Calculated properties

[r2SCAN] PrPd2Ga3 (P6/mmm) (remark: 4f levels left out): calculated band-gap energy = 0.00 eV
[r2SCAN] V3Te (Pm-3n): calculated band-gap energy = 0.00 eV
[G0W0 with spin-orbit coupling] MgZn2Se3 (Imm2): calculated band-gap energy = 3.13 eV
[DD-r²SCANH with spin-orbit coupling] calcite-type InBO3 (R-3c): calculated band-gap energy = 6.28 eV; vs measured: band gap 5.3 eV (calcite type, powder)